Computed values

Q: What does r²SCAN give for rhombohedral ZrNb₃CrN₅ [R3m, no. 160]?
A: The density of states within about 0.2 eV of the Fermi level is 0.405 states/eV per atom, the spin polarisation near the Fermi level is 3.88 % and the largest spin moment on one atom is 2.732 μB.

Task: estimate the LDA result for tetragonal Ag₅Au₂ [I4/mmm, no. 139] (remark: doubtful: the k-mesh, or the interpolation on it, may be too coarse).
Answer: density of states within about 0.2 eV of the Fermi level 0.238 states/eV per atom

Q: What does r²SCAN give for orthorhombic MgWMn₂B₄ [Pmmm, no. 47] (on the lattice of MgCrMn2B4)?
A: The density of states within about 0.2 eV of the Fermi level is 0.387 states/eV per atom, the shear modulus (Hill average) is 178.6 GPa, the Young's modulus (Hill average) is 439.3 GPa, the Poisson's ratio (Hill average) is 0.230, the longitudinal speed of sound in a polycrystal is 7.798 km/s and the transverse speed of sound in a polycrystal is 4.617 km/s.

Task: estimate the LAK result for tetragonal CaTiIrAl [P4/nmm, no. 129] (-1.5% biaxial strain in the (110) plane) (remark: doubtful: the average over energy may be far from the value at the Fermi level itself, and can even change the other way).
Answer: density of states within about 0.2 eV of the Fermi level 0.182 states/eV per atom

Task: estimate the vdW-DF-cx result for monoclinic Ru₂CuAl₆ [C2/m, no. 12] (+1.2% uniaxial strain along [100]).
Answer: density of states within about 0.2 eV of the Fermi level 0.214 states/eV per atom, energy relative to the unstrained cell 1.188 meV/atom and uniaxial stress, positive in tension 2.269 GPa

Task: estimate the HSE12s result for CsCuAs [C2/m].
Answer: density of states within about 0.2 eV of the Fermi level 0.308 states/eV per atom

Task: estimate the r²SCAN result for hexagonal Mn₃Co [P6₃/mmc, no. 194] (at 2 GPa).
Answer: density of states within about 0.2 eV of the Fermi level 1.099 states/eV per atom, shear modulus (Hill average) 160.2 GPa, Young's modulus (Hill average) 410.8 GPa, elastic constant C11 513.8 GPa, elastic constant C12 224.2 GPa and elastic constant C13 186.1 GPa

Q: What does vdW-DF-cx give for PdNb2Se6 [C2/m]?
A: The density of states within about 0.2 eV of the Fermi level is 0.546 states/eV per atom.

Q: What does PBEsol+SOC give for trigonal WSn₄C₅ [P3m1, no. 156]?
A: The density of states within about 0.2 eV of the Fermi level is 0.224 states/eV per atom.

Task: estimate the r²SCAN result for tetragonal Lu₄ZrAg₅ [P4/mmm, no. 123] (+3.6% shear strain between [001] and [110]).
Answer: density of states within about 0.2 eV of the Fermi level 0.753 states/eV per atom, energy relative to the unstrained cell 3.515 meV/atom and shear stress 1.489 GPa

Q: What does r²SCAN give for hexagonal SrAuAs [P6̄m2, no. 187] (at 2 GPa)?
A: The density of states within about 0.2 eV of the Fermi level is 0.052 states/eV per atom.

Q: What does WC give for Ta [Fd-3m]?
A: The density of states within about 0.2 eV of the Fermi level is 1.103 states/eV per atom.

Q: What does GGA-PBEsol give for hexagonal rhodium monoarsenide [P6₃/mmc, no. 194]?
A: The density of states within about 0.2 eV of the Fermi level is 0.582 states/eV per atom and the mean Fermi velocity is 5.916 10⁵ m/s.

Task: estimate the WC result for orthorhombic Ta₃Cr₅ [Cmmm, no. 65].
Answer: density of states within about 0.2 eV of the Fermi level 0.710 states/eV per atom

Q: What does LDA give for rhombohedral NaIrF₆ [R3̄m, no. 166]?
A: The density of states within about 0.2 eV of the Fermi level is 0.793 states/eV per atom, the spin polarisation near the Fermi level is -99.81 % and the largest spin moment on one atom is 0.848 μB.

Task: estimate the mBEEF result for tetragonal Sc₈Si [I4/mmm, no. 139] (on the lattice of Hf8Si).
Answer: density of states within about 0.2 eV of the Fermi level 1.556 states/eV per atom

Task: estimate the r2SCAN+rVV10 result for tetragonal TiRh (+1% biaxial strain in the (001) plane).
Answer: density of states within about 0.2 eV of the Fermi level 1.196 states/eV per atom, mean Fermi velocity 3.624 10⁵ m/s and mean in-plane stress, positive in tension 1.847 GPa

Task: estimate the HSE result for tetragonal La₅CoSn [P4/mmm, no. 123].
Answer: density of states within about 0.2 eV of the Fermi level 0.758 states/eV per atom

Task: estimate the HSE12s result for orthorhombic In₂AgSb [Amm2, no. 38] (on the lattice of In2AuSb) (remark: doubtful).
Answer: density of states within about 0.2 eV of the Fermi level 0.282 states/eV per atom

Task: estimate the MS1 result for orthorhombic BaSrAl₄Ge₄ [Cmmm, no. 65] (+3% shear strain between [100] and [001]).
Answer: density of states within about 0.2 eV of the Fermi level 0.192 states/eV per atom

Task: estimate the GGA-PBEsol result for MgScInAl [Pmmm].
Answer: density of states within about 0.2 eV of the Fermi level 0.330 states/eV per atom and mean Fermi velocity 7.091 10⁵ m/s

Q: What does r²SCAN give for hexagonal Ti₅Si [P6̄2m, no. 189] (at 5 GPa)?
A: The density of states within about 0.2 eV of the Fermi level is 0.984 states/eV per atom and the enthalpy relative to the R32 structure is 49.94 meV/atom.

Task: estimate the optB88-vdW result for cubic Pd₇Ge [Fm3̄m, no. 225].
Answer: density of states within about 0.2 eV of the Fermi level 1.304 states/eV per atom

Q: What does HSE give for hexagonal Pd₅Pt [P6̄2m, no. 189]?
A: The density of states within about 0.2 eV of the Fermi level is 1.396 states/eV per atom.